DFT results

Cd3InTa2Pd18 in I4mm was studied in HSE12s, where its density of states within about 0.4 eV of the Fermi level equals 0.316 states/eV per atom.